Relaxed structures from a DFT study of these cases:
- a 2-atom Co cluster on α-cristobalite SiO2(101) with 4.9 NH2 per nm²
- a single Co adatom on α-cristobalite SiO2(101) with 4.9 NH2 per nm²
- a 3-atom Co cluster on α-cristobalite SiO2(101) with 4.9 NH2 per nm²
- a 4-atom Co cluster on α-cristobalite SiO2(101) with 4.9 NH2 per nm²
- a 5-atom Co cluster on α-cristobalite SiO2(101) with 4.9 NH2 per nm²
- a 6-atom Co cluster on α-cristobalite SiO2(101) with 4.9 NH2 per nm²

They can include metastable forms and reference structures, such as a clean host or a free molecule. Learned potentials proposed many of the starting structures, and made any amorphous part.

A slab (Co5H24N8O56Si32, net moment 11 μB), relaxed in r2SCAN+rVV10 with the first 40 atoms held:
125
Lattice="12.8567 0 0 -2.0524 12.6918 0 0 0 27.6" pbc="T T F"
H 7.08 2.814 2
H 3.353 5.987 2
H -0.375 9.16 2
H 8.755 12.333 2
H 1.73 0.184 2.474
H 10.859 3.357 2.474
H 7.132 6.53 2.474
H 3.405 9.703 2.474
O 5.86 1.102 3.332
O 2.133 4.275 3.332
O 11.262 7.448 3.332
O 7.535 10.621 3.332
Si 6.589 2.542 3.355
Si 2.862 5.715 3.355
Si -0.866 8.888 3.355
Si 8.264 12.061 3.355
Si 2.254 0.294 3.843
O 9.267 0.518 3.774
Si 11.383 3.467 3.843
O 5.539 3.691 3.774
Si 7.656 6.64 3.843
O 1.812 6.864 3.774
Si 3.929 9.813 3.843
O 10.941 10.037 3.774
O 0 2.816 3.898
O 9.129 5.989 3.898
O 5.402 9.162 3.898
O 1.675 12.335 3.898
Si 5.232 0.017 4.345
O 2.383 1.84 4.29
Si 1.505 3.19 4.345
O 11.512 5.013 4.29
Si 10.634 6.363 4.345
O 7.785 8.186 4.29
Si 6.907 9.536 4.345
O 4.058 11.359 4.29
O 7.806 2.578 4.414
O 4.078 5.75 4.414
O 0.351 8.923 4.414
O 9.48 12.096 4.414
Si 9.107 1.723 4.838
Si 10.778 11.24 4.839
O 10.409 2.676 4.865
Si 5.376 4.892 4.85
O 6.679 5.847 4.865
Si 1.647 8.065 4.851
O 2.954 9.017 4.866
O -0.773 12.191 4.864
O 1.565 3.831 5.822
O 10.636 6.992 5.838
O 6.916 10.159 5.837
O 5.282 0.616 5.851
O 8.918 1.131 6.324
O 5.188 4.301 6.343
O 1.441 7.486 6.345
O 10.559 10.638 6.315
Si 4.788 0.275 7.35
O 0.396 2.004 7.273
Si 1.047 3.481 7.306
O 9.399 5.213 7.301
Si 10.145 6.645 7.336
O 5.724 8.346 7.317
Si 6.44 9.792 7.331
O 2.069 11.501 7.349
O -0.052 4.573 7.745
O -0.097 10.092 7.686
O 11.085 0.641 7.775
Si 9.599 1.255 7.781
O 3.708 1.377 7.819
Si 5.816 4.374 7.832
O 3.574 6.92 7.802
Si 2.084 7.543 7.826
Si -1.578 10.721 7.758
O 7.3 3.743 7.863
O 9.084 7.733 7.886
O 5.372 10.89 7.861
O -1.444 12.264 8.234
Si 12.588 0.926 8.29
O 9.699 2.781 8.291
O 2.287 3.554 8.343
Si 8.806 4.129 8.345
O 11.402 6.663 8.346
Si 5.063 7.275 8.338
O 7.699 9.861 8.331
Si 1.347 10.444 8.346
O 6.028 0.348 8.398
O 5.929 5.908 8.353
O 2.204 9.063 8.386
O 8.639 0.419 8.776
Si 3.519 2.625 8.834
O 4.86 3.542 8.834
Si -0.189 5.777 8.831
O 1.16 6.679 8.832
Si 8.991 9.046 8.839
O 10.384 9.843 8.766
Si 5.266 12.173 8.831
N -0.203 1.551 9.917
N 8.947 4.737 9.934
N 5.107 7.923 9.924
N 1.277 11.089 9.921
H 12.275 2.493 10.033
H 4.412 8.637 10.108
H 0.58 11.814 10.068
H 8.429 5.575 10.159
H 0.765 1.575 10.253
N 3.101 1.989 10.359
N -0.441 5.147 10.387
N 8.752 8.69 10.522
N 5.288 11.674 10.482
H 3.628 1.198 10.703
H 8.858 4.067 10.688
H 11.454 5.015 10.672
H 5.075 7.251 10.679
H 1.165 10.422 10.675
H 5.197 10.688 10.686
H 7.807 8.404 10.764
Co 7.417 12.093 10.888
H 9.426 8.063 10.955
Co 11.7 0.195 11.101
H 2.916 2.626 11.121
H 0.123 5.467 11.158
H 4.755 12.2 11.163
Co 9.065 10.594 11.372
Co 10.734 11.615 12.641
Co 8.449 12.28 12.95

A slab (Co5H24N8O56Si32, net moment 9 μB), relaxed in PBEsol with the first 40 atoms held:
125
Lattice="12.8567 0 0 -2.0524 12.6918 0 0 0 27.6" pbc="T T F"
H 7.08 2.814 2
H 3.353 5.987 2
H -0.375 9.16 2
H 8.755 12.333 2
H 1.73 0.184 2.474
H 10.859 3.357 2.474
H 7.132 6.53 2.474
H 3.405 9.703 2.474
O 5.86 1.102 3.332
O 2.133 4.275 3.332
O 11.262 7.448 3.332
O 7.535 10.621 3.332
Si 6.589 2.542 3.355
Si 2.862 5.715 3.355
Si -0.866 8.888 3.355
Si 8.264 12.061 3.355
Si 2.254 0.294 3.843
O 9.267 0.518 3.774
Si 11.383 3.467 3.843
O 5.539 3.691 3.774
Si 7.656 6.64 3.843
O 1.812 6.864 3.774
Si 3.929 9.813 3.843
O 10.941 10.037 3.774
O 0 2.816 3.898
O 9.129 5.989 3.898
O 5.402 9.162 3.898
O 1.675 12.335 3.898
Si 5.232 0.017 4.345
O 2.383 1.84 4.29
Si 1.505 3.19 4.345
O 11.512 5.013 4.29
Si 10.634 6.363 4.345
O 7.785 8.186 4.29
Si 6.907 9.536 4.345
O 4.058 11.359 4.29
O 7.806 2.578 4.414
O 4.078 5.75 4.414
O 0.351 8.923 4.414
O 9.48 12.096 4.414
Si 1.655 8.068 4.841
Si 9.105 1.718 4.867
O 10.416 2.672 4.883
Si 5.379 4.893 4.854
O 6.687 5.849 4.883
O 2.96 9.026 4.881
Si 10.785 11.237 4.865
O -0.77 12.2 4.88
O 1.5 3.827 5.838
O 5.204 0.637 5.856
O 10.695 6.971 5.857
O 6.961 10.126 5.853
O 5.178 4.298 6.348
O 1.449 7.439 6.309
O 8.896 1.16 6.379
O 10.628 10.661 6.374
Si 1.018 3.514 7.348
O 9.459 5.208 7.346
Si 4.73 0.37 7.388
O 0.316 2.055 7.385
Si 10.159 6.667 7.356
O 5.661 8.429 7.416
Si 6.402 9.866 7.35
O 1.903 11.645 7.456
O 5.352 11.043 7.697
O 7.342 3.755 7.808
Si 5.872 4.425 7.81
O 3.575 6.898 7.799
Si 2.117 7.604 7.776
O 9.087 7.803 7.784
O 11.025 0.609 7.864
Si 9.533 1.242 7.873
O 3.69 1.503 7.917
O -0.06 4.62 7.855
Si -1.621 10.759 7.882
O -0.141 10.113 7.987
O 2.317 9.155 8.181
O 2.288 3.64 8.338
O 6.011 5.974 8.282
O 6.008 0.431 8.38
Si 12.517 0.973 8.407
O 9.669 2.77 8.43
Si 8.809 4.155 8.4
Si 5.042 7.272 8.374
O 7.627 9.923 8.419
Si 1.391 10.464 8.448
O -1.513 12.301 8.4
O 11.345 6.72 8.472
O 1.088 6.883 8.779
O 8.607 0.402 8.911
Si 3.56 2.806 8.883
O 4.953 3.62 8.869
Si -0.17 5.89 8.86
Si 8.903 9.016 8.854
O 10.24 9.943 8.87
Si 5.2 12.185 8.853
N 12.563 1.608 10.008
N 8.847 4.845 9.963
H 8.42 5.772 10.057
N 5.017 7.765 10.057
N 1.648 10.849 10.095
H 11.824 2.288 10.205
H 4.765 8.756 10.209
N 8.542 8.354 10.399
N 4.909 11.46 10.367
N -0.233 5.351 10.528
H 5.94 7.616 10.495
H 1.073 11.574 10.525
N 3.218 2.547 10.574
H -0.144 4.332 10.633
H 3.918 11.266 10.566
H 8.548 4.26 10.743
H 1.696 10.029 10.723
H 12.557 0.909 10.752
H 2.274 2.177 10.754
H 9.317 7.9 10.885
H 3.906 2.01 11.109
H 11.794 5.654 11.053
H 8.084 8.994 11.052
Co 3.706 6.743 11.158
H 5.389 11.805 11.194
Co 3.125 4.495 11.375
Co 1.476 5.925 11.441
Co 2.173 7.659 12.554
Co 3.105 5.796 13.144

A slab (Co5H24N8O56Si32, net moment 9 μB), relaxed in rev-vdW-DF2 with the first 40 atoms held:
125
Lattice="12.8567 0 0 -2.0524 12.6918 0 0 0 27.6" pbc="T T F"
H 7.08 2.814 2
H 3.353 5.987 2
H -0.375 9.16 2
H 8.755 12.333 2
H 1.73 0.184 2.474
H 10.859 3.357 2.474
H 7.132 6.53 2.474
H 3.405 9.703 2.474
O 5.86 1.102 3.332
O 2.133 4.275 3.332
O 11.262 7.448 3.332
O 7.535 10.621 3.332
Si 6.589 2.542 3.355
Si 2.862 5.715 3.355
Si -0.866 8.888 3.355
Si 8.264 12.061 3.355
Si 2.254 0.294 3.843
O 9.267 0.518 3.774
Si 11.383 3.467 3.843
O 5.539 3.691 3.774
Si 7.656 6.64 3.843
O 1.812 6.864 3.774
Si 3.929 9.813 3.843
O 10.941 10.037 3.774
O 0 2.816 3.898
O 9.129 5.989 3.898
O 5.402 9.162 3.898
O 1.675 12.335 3.898
Si 5.232 0.017 4.345
O 2.383 1.84 4.29
Si 1.505 3.19 4.345
O 11.512 5.013 4.29
Si 10.634 6.363 4.345
O 7.785 8.186 4.29
Si 6.907 9.536 4.345
O 4.058 11.359 4.29
O 7.806 2.578 4.414
O 4.078 5.75 4.414
O 0.351 8.923 4.414
O 9.48 12.096 4.414
Si 1.653 8.066 4.849
Si 9.104 1.715 4.871
O 10.417 2.673 4.894
Si 5.378 4.89 4.86
O 6.689 5.848 4.893
O 2.962 9.024 4.89
Si 10.782 11.234 4.87
O -0.768 12.198 4.891
O 1.503 3.834 5.841
O 6.961 10.148 5.849
O 5.217 0.646 5.856
O 10.69 6.978 5.859
O 5.168 4.278 6.348
O 1.442 7.432 6.317
O 8.888 1.129 6.373
O 10.601 10.636 6.37
Si 1.007 3.493 7.346
O 9.456 5.19 7.337
Si 6.401 9.856 7.343
Si 4.722 0.342 7.377
O 0.318 2.022 7.352
Si 10.148 6.658 7.357
O 5.693 8.394 7.375
O 1.915 11.598 7.398
O 5.322 11.005 7.718
O 11.035 0.553 7.842
O 7.346 3.709 7.793
Si 5.874 4.385 7.81
O 3.591 6.87 7.789
Si 2.125 7.569 7.783
O 9.063 7.783 7.799
Si 9.545 1.202 7.862
O 3.658 1.46 7.905
O -0.092 4.579 7.865
O -0.138 10.056 7.927
Si -1.617 10.718 7.869
O 2.319 9.118 8.222
O 6.026 5.938 8.286
O 5.985 0.401 8.398
Si 12.531 0.933 8.381
O 9.698 2.738 8.404
O 2.27 3.613 8.356
Si 8.818 4.115 8.383
Si 5.067 7.25 8.352
O 7.624 9.925 8.418
Si 1.384 10.439 8.415
O -1.483 12.266 8.381
O 11.342 6.713 8.471
O 1.11 6.813 8.78
O 8.608 0.374 8.903
Si 3.545 2.763 8.882
O 4.943 3.579 8.863
Si -0.185 5.862 8.866
Si 8.893 9.006 8.866
O 10.247 9.916 8.877
Si 5.191 12.165 8.866
N 12.573 1.573 9.984
N 8.847 4.785 9.96
N 5.035 7.771 10.029
H 8.363 5.677 10.085
N 1.58 10.905 10.05
H 11.854 2.271 10.182
H 4.761 8.757 10.162
N 8.515 8.357 10.415
N 4.935 11.46 10.4
H 1.018 11.674 10.414
N -0.245 5.34 10.541
H 5.963 7.657 10.466
N 3.232 2.489 10.577
H 12.561 0.88 10.734
H 8.603 4.166 10.734
H -0.16 4.325 10.666
H 1.596 10.132 10.731
H 3.96 11.273 10.652
H 2.3 2.108 10.778
H 9.266 7.86 10.896
H 3.938 1.96 11.098
H 11.788 5.653 11.064
H 8.091 9.011 11.075
Co 3.743 6.749 11.205
H 5.467 11.786 11.202
Co 3.169 4.474 11.447
Co 1.485 5.964 11.493
Co 2.17 7.696 12.592
Co 3.129 5.765 13.202

A slab (Co6H24N8O56Si32, net moment 14 μB), relaxed in r2SCAN+rVV10 with the first 40 atoms held:
126
Lattice="12.8567 0 0 -2.0524 12.6918 0 0 0 27.6" pbc="T T F"
H 7.08 2.814 2
H 3.353 5.987 2
H -0.375 9.16 2
H 8.755 12.333 2
H 1.73 0.184 2.474
H 10.859 3.357 2.474
H 7.132 6.53 2.474
H 3.405 9.703 2.474
O 5.86 1.102 3.332
O 2.133 4.275 3.332
O 11.262 7.448 3.332
O 7.535 10.621 3.332
Si 6.589 2.542 3.355
Si 2.862 5.715 3.355
Si -0.866 8.888 3.355
Si 8.264 12.061 3.355
Si 2.254 0.294 3.843
O 9.267 0.518 3.774
Si 11.383 3.467 3.843
O 5.539 3.691 3.774
Si 7.656 6.64 3.843
O 1.812 6.864 3.774
Si 3.929 9.813 3.843
O 10.941 10.037 3.774
O 0 2.816 3.898
O 9.129 5.989 3.898
O 5.402 9.162 3.898
O 1.675 12.335 3.898
Si 5.232 0.017 4.345
O 2.383 1.84 4.29
Si 1.505 3.19 4.345
O 11.512 5.013 4.29
Si 10.634 6.363 4.345
O 7.785 8.186 4.29
Si 6.907 9.536 4.345
O 4.058 11.359 4.29
O 7.806 2.578 4.414
O 4.078 5.75 4.414
O 0.351 8.923 4.414
O 9.48 12.096 4.414
Si 9.105 1.724 4.836
Si 5.376 4.891 4.848
Si 10.778 11.239 4.839
O 10.409 2.675 4.865
O 6.679 5.848 4.865
Si 1.653 8.064 4.858
O 2.953 9.024 4.864
O -0.775 12.194 4.866
O 5.27 0.663 5.824
O 1.538 3.788 5.843
O 10.657 6.991 5.834
O 6.893 10.173 5.838
O 8.903 1.125 6.315
O 5.18 4.285 6.329
O 10.564 10.636 6.316
O 1.507 7.484 6.361
Si 4.733 0.348 7.309
Si 1.001 3.537 7.343
O 9.36 5.269 7.322
Si 10.125 6.69 7.327
Si 6.42 9.862 7.348
O 1.996 11.582 7.298
O 0.28 2.092 7.418
O 5.702 8.417 7.377
O -0.045 4.701 7.716
O -0.119 10.115 7.743
O 11.016 0.598 7.811
Si 9.555 1.279 7.781
O 3.66 1.462 7.761
Si 5.813 4.384 7.814
O 9.072 7.825 7.785
Si -1.597 10.749 7.768
O 7.295 3.742 7.854
Si 2.104 7.604 7.865
O 5.362 10.968 7.889
O 3.587 6.971 7.975
O 9.722 2.82 8.233
O -1.481 12.298 8.228
Si 12.507 0.926 8.342
Si 8.796 4.145 8.339
O 5.938 5.922 8.296
O 2.213 9.146 8.348
O 7.685 9.93 8.346
Si 1.345 10.512 8.329
O 5.962 0.417 8.357
O 2.24 3.602 8.383
O 11.352 6.73 8.373
Si 5.117 7.314 8.409
O 8.551 0.538 8.794
Si 3.493 2.677 8.823
O 4.847 3.574 8.825
Si -0.211 5.868 8.839
Si 8.971 9.079 8.811
O 10.347 9.911 8.795
Si 5.211 12.276 8.826
O 1.119 6.796 8.861
N 8.928 4.703 9.947
N 1.365 11.192 9.891
N 12.425 1.326 10.028
N 5.382 7.898 9.987
H 0.884 12.078 10
H 12.053 2.251 10.237
H 8.35 5.49 10.213
H 5.32 8.883 10.199
N 3.122 2.016 10.353
N -0.451 5.215 10.384
H 0.469 1.253 10.498
N 8.742 8.599 10.462
N 5.064 11.831 10.5
H 8.889 3.998 10.673
H 11.452 5.047 10.676
H 7.808 8.237 10.652
H 1.11 10.594 10.665
H 4.397 11.091 10.695
H 3.834 1.461 10.808
H 5.099 7.355 10.789
H 9.435 7.951 10.828
H 2.711 2.639 11.035
H 4.783 12.621 11.081
H 0.126 5.502 11.157
Co 9.174 12.648 11.189
Co 6.968 11.703 11.462
Co 8.801 10.391 11.576
Co 10.001 0.453 12.968
Co 9.751 11.725 13.164
Co 7.623 10.965 13.501

A slab (Co6H24N8O56Si32, net moment 14 μB), relaxed in r2SCAN+rVV10 with the first 40 atoms held:
126
Lattice="12.8567 0 0 -2.0524 12.6918 0 0 0 27.6" pbc="T T F"
H 7.08 2.814 2
H 3.353 5.987 2
H -0.375 9.16 2
H 8.755 12.333 2
H 1.73 0.184 2.474
H 10.859 3.357 2.474
H 7.132 6.53 2.474
H 3.405 9.703 2.474
O 5.86 1.102 3.332
O 2.133 4.275 3.332
O 11.262 7.448 3.332
O 7.535 10.621 3.332
Si 6.589 2.542 3.355
Si 2.862 5.715 3.355
Si -0.866 8.888 3.355
Si 8.264 12.061 3.355
Si 2.254 0.294 3.843
O 9.267 0.518 3.774
Si 11.383 3.467 3.843
O 5.539 3.691 3.774
Si 7.656 6.64 3.843
O 1.812 6.864 3.774
Si 3.929 9.813 3.843
O 10.941 10.037 3.774
O 0 2.816 3.898
O 9.129 5.989 3.898
O 5.402 9.162 3.898
O 1.675 12.335 3.898
Si 5.232 0.017 4.345
O 2.383 1.84 4.29
Si 1.505 3.19 4.345
O 11.512 5.013 4.29
Si 10.634 6.363 4.345
O 7.785 8.186 4.29
Si 6.907 9.536 4.345
O 4.058 11.359 4.29
O 7.806 2.578 4.414
O 4.078 5.75 4.414
O 0.351 8.923 4.414
O 9.48 12.096 4.414
Si 5.377 4.893 4.849
Si 10.777 11.241 4.838
Si 9.103 1.716 4.851
O 10.407 2.672 4.866
O 6.68 5.848 4.865
Si 1.65 8.065 4.855
O 2.954 9.02 4.865
O -0.773 12.191 4.866
O 5.265 0.648 5.832
O 1.575 3.833 5.821
O 10.608 6.982 5.847
O 6.955 10.178 5.816
O 8.908 1.121 6.343
O 5.185 4.316 6.343
O 10.554 10.655 6.322
O 1.463 7.5 6.358
O 0.232 2.107 7.237
Si 4.715 0.356 7.318
Si 0.97 3.549 7.285
O 5.655 8.469 7.329
Si 6.391 9.906 7.294
O 1.95 11.601 7.325
O 9.311 5.294 7.387
Si 10.091 6.708 7.355
O 3.657 1.5 7.739
O -0.082 4.709 7.652
O 5.346 11.074 7.666
Si 9.519 1.264 7.834
Si 5.768 4.453 7.846
O -0.165 10.143 7.79
Si -1.631 10.801 7.781
O 11.007 0.644 7.904
O 3.553 6.997 7.924
Si 2.064 7.613 7.858
O 9.067 7.861 7.858
O 7.236 3.792 7.95
O -1.485 12.357 8.217
Si 12.53 1.01 8.29
O 9.626 2.81 8.277
O 5.905 5.997 8.315
O 7.626 9.986 8.33
O 5.928 0.426 8.387
O 2.154 3.568 8.388
Si 8.752 4.166 8.409
O 11.341 6.739 8.375
Si 5.066 7.383 8.38
O 2.163 9.151 8.363
Si 1.31 10.526 8.356
Si 3.455 2.699 8.81
O 4.753 3.668 8.83
Si -0.232 5.848 8.807
Si 8.913 9.153 8.828
O 10.278 10.01 8.816
Si 5.142 12.205 8.808
O 8.544 0.447 8.852
O 1.099 6.774 8.852
N -0.163 1.623 9.912
N 5.26 8.041 9.94
N 1.328 11.194 9.926
H 12.43 2.606 10.03
N 8.956 4.698 10.014
H 4.944 8.995 10.09
H 0.725 11.994 10.08
H 0.81 1.547 10.223
N 3.118 1.995 10.335
N -0.472 5.112 10.32
H 8.453 5.52 10.319
N 4.851 11.552 10.335
N 8.599 8.883 10.506
H 11.421 4.963 10.598
H 3.811 1.338 10.674
H 8.931 3.987 10.736
H 5.015 7.476 10.74
H 7.676 8.506 10.71
H 1.229 10.554 10.702
H 3.983 11.743 10.814
H 5.574 11.155 10.948
Co 9.2 0.048 11.127
H 2.892 2.63 11.09
H 0.092 5.387 11.109
H 9.299 8.403 11.058
Co 11.49 0.562 11.235
Co 8.517 10.919 11.346
Co 10.119 0.971 12.984
Co 7.234 11.49 13.121
Co 9.495 11.918 13.153

A slab (Co6H24N8O56Si32, net moment 12 μB), relaxed in r2SCAN+rVV10 with the first 40 atoms held:
126
Lattice="12.8567 0 0 -2.0524 12.6918 0 0 0 27.6" pbc="T T F"
H 7.08 2.814 2
H 3.353 5.987 2
H -0.375 9.16 2
H 8.755 12.333 2
H 1.73 0.184 2.474
H 10.859 3.357 2.474
H 7.132 6.53 2.474
H 3.405 9.703 2.474
O 5.86 1.102 3.332
O 2.133 4.275 3.332
O 11.262 7.448 3.332
O 7.535 10.621 3.332
Si 6.589 2.542 3.355
Si 2.862 5.715 3.355
Si -0.866 8.888 3.355
Si 8.264 12.061 3.355
Si 2.254 0.294 3.843
O 9.267 0.518 3.774
Si 11.383 3.467 3.843
O 5.539 3.691 3.774
Si 7.656 6.64 3.843
O 1.812 6.864 3.774
Si 3.929 9.813 3.843
O 10.941 10.037 3.774
O 0 2.816 3.898
O 9.129 5.989 3.898
O 5.402 9.162 3.898
O 1.675 12.335 3.898
Si 5.232 0.017 4.345
O 2.383 1.84 4.29
Si 1.505 3.19 4.345
O 11.512 5.013 4.29
Si 10.634 6.363 4.345
O 7.785 8.186 4.29
Si 6.907 9.536 4.345
O 4.058 11.359 4.29
O 7.806 2.578 4.414
O 4.078 5.75 4.414
O 0.351 8.923 4.414
O 9.48 12.096 4.414
Si 9.104 1.722 4.843
Si 5.382 4.888 4.846
Si 1.65 8.066 4.842
O 10.409 2.674 4.865
O 6.674 5.856 4.861
O 2.954 9.021 4.867
Si 10.782 11.237 4.856
O -0.775 12.198 4.864
O 5.21 0.673 5.828
O 1.503 3.877 5.795
O 10.704 7.04 5.81
O 6.873 10.081 5.875
O 8.904 1.138 6.331
O 5.25 4.231 6.313
O 1.459 7.465 6.326
O 10.626 10.666 6.36
O 9.311 5.34 7.187
Si 4.721 0.441 7.348
O 0.297 2.154 7.349
Si 0.972 3.616 7.285
Si 10.082 6.761 7.264
Si 6.384 9.943 7.412
O 1.945 11.693 7.42
O -0.1 4.74 7.715
O 9.043 7.929 7.663
O 5.554 8.58 7.667
O 11.043 0.662 7.819
Si 9.577 1.331 7.79
O 3.663 1.575 7.832
Si 5.852 4.473 7.801
Si 2.037 7.635 7.821
O 5.415 11.176 7.787
Si -1.631 10.825 7.86
O 7.32 3.83 7.976
O 5.988 6.067 8.031
O 3.493 6.946 7.96
O -0.151 10.193 7.977
O 9.748 2.898 8.159
O 2.201 9.179 8.249
O 5.988 0.531 8.338
O 2.237 3.764 8.265
Si 8.852 4.235 8.289
O -1.519 12.376 8.309
Si 12.525 1.049 8.354
O 11.255 6.768 8.385
Si 5.002 7.275 8.435
O 7.654 9.982 8.414
Si 1.371 10.563 8.425
Si 3.478 2.867 8.791
O 4.785 3.799 8.807
Si -0.287 5.924 8.805
O 1.014 6.89 8.825
Si 8.936 9.069 8.82
Si 5.229 12.404 8.837
O 8.626 0.596 8.857
O 10.242 10.026 8.866
N 9.232 4.923 9.843
H 9.343 5.937 9.833
N -0.24 1.682 9.939
N 1.614 11.105 10.013
H 12.178 2.586 10.083
H 10.117 4.542 10.183
N 4.985 7.312 10.176
N -0.561 5.231 10.348
N 8.818 8.305 10.329
H 1.672 12.09 10.252
H 2.113 1.874 10.387
N 2.989 2.406 10.403
N 4.956 11.893 10.473
H 8.112 7.612 10.558
H 4.129 7.663 10.595
H 5.768 7.773 10.633
H 4.103 11.342 10.574
H 12.325 1.072 10.692
H 0.235 4.777 10.777
H 1.303 10.572 10.811
H 5.734 11.382 10.882
H 2.797 3.249 10.953
H 11.868 5.83 11.044
Co 5.78 5.297 11.146
H 9.151 8.758 11.166
Co 7.873 4.558 11.311
Co 4.595 1.833 11.45
Co 6.617 0.919 11.681
Co 6.278 3.195 12.081
Co 8.392 2.396 12.169

A slab (Co6H24N8O56Si32, net moment 14 μB), relaxed in r2SCAN+rVV10 with the first 40 atoms held:
126
Lattice="12.8567 0 0 -2.0524 12.6918 0 0 0 27.6" pbc="T T F"
H 7.08 2.814 2
H 3.353 5.987 2
H -0.375 9.16 2
H 8.755 12.333 2
H 1.73 0.184 2.474
H 10.859 3.357 2.474
H 7.132 6.53 2.474
H 3.405 9.703 2.474
O 5.86 1.102 3.332
O 2.133 4.275 3.332
O 11.262 7.448 3.332
O 7.535 10.621 3.332
Si 6.589 2.542 3.355
Si 2.862 5.715 3.355
Si -0.866 8.888 3.355
Si 8.264 12.061 3.355
Si 2.254 0.294 3.843
O 9.267 0.518 3.774
Si 11.383 3.467 3.843
O 5.539 3.691 3.774
Si 7.656 6.64 3.843
O 1.812 6.864 3.774
Si 3.929 9.813 3.843
O 10.941 10.037 3.774
O 0 2.816 3.898
O 9.129 5.989 3.898
O 5.402 9.162 3.898
O 1.675 12.335 3.898
Si 5.232 0.017 4.345
O 2.383 1.84 4.29
Si 1.505 3.19 4.345
O 11.512 5.013 4.29
Si 10.634 6.363 4.345
O 7.785 8.186 4.29
Si 6.907 9.536 4.345
O 4.058 11.359 4.29
O 7.806 2.578 4.414
O 4.078 5.75 4.414
O 0.351 8.923 4.414
O 9.48 12.096 4.414
Si 9.106 1.721 4.84
Si 5.377 4.891 4.85
Si 10.778 11.239 4.84
O 10.409 2.676 4.866
O 6.679 5.848 4.865
Si 1.65 8.065 4.853
O 2.954 9.019 4.866
O -0.773 12.192 4.866
O 5.281 0.635 5.841
O 1.575 3.822 5.826
O 10.632 6.98 5.843
O 6.918 10.169 5.83
O 8.921 1.107 6.317
O 5.197 4.294 6.339
O 10.571 10.64 6.322
O 1.458 7.489 6.351
Si 4.772 0.284 7.33
O 0.336 2.02 7.253
Si 1.027 3.482 7.301
O 9.399 5.218 7.348
Si 10.15 6.647 7.35
O 5.751 8.351 7.32
Si 6.442 9.81 7.327
O 2.05 11.508 7.301
O -0.056 4.594 7.721
O -0.105 10.102 7.737
O 11.062 0.593 7.813
Si 9.577 1.221 7.787
O 3.687 1.376 7.81
Si 5.82 4.371 7.83
O 3.591 6.947 7.833
Si 2.097 7.555 7.837
Si -1.583 10.736 7.772
O 7.303 3.74 7.881
O 9.103 7.757 7.885
O 5.358 10.889 7.85
O -1.453 12.281 8.25
Si 12.567 0.936 8.281
O 9.697 2.754 8.267
O 5.93 5.903 8.347
O 11.415 6.681 8.349
O 7.712 9.901 8.313
Si 1.361 10.466 8.336
O 5.999 0.351 8.387
O 2.245 3.52 8.364
Si 8.813 4.106 8.371
Si 5.093 7.287 8.352
O 2.197 9.078 8.39
O 8.613 0.385 8.772
Si 3.509 2.622 8.83
O 4.846 3.539 8.816
Si -0.181 5.784 8.825
O 1.169 6.682 8.834
Si 8.984 9.063 8.837
O 10.363 9.894 8.798
Si 5.226 12.166 8.833
N -0.234 1.53 9.915
N 5.209 7.929 9.93
N 1.37 11.169 9.889
H 12.331 2.501 10.038
N 8.983 4.648 9.977
H 0.819 12.011 10.008
H 4.678 8.768 10.125
H 0.709 1.455 10.301
H 8.474 5.468 10.274
N 3.129 1.998 10.375
N -0.424 5.12 10.368
N 8.682 8.773 10.511
N 5.083 11.74 10.491
H 11.473 4.93 10.633
H 8.963 3.941 10.702
H 5.102 7.287 10.703
H 7.761 8.405 10.733
H 1.22 10.565 10.685
H 3.818 1.397 10.809
H 5.447 10.847 10.817
H 9.388 8.282 11.048
H 4.221 11.958 10.974
H 2.801 2.658 11.068
Co 11.376 0.419 11.192
H 0.101 5.464 11.156
Co 7.046 12.431 11.289
Co 8.587 10.764 11.42
Co 10.135 0.76 13.032
Co 9.667 11.827 13.121
Co 7.445 11.243 13.31
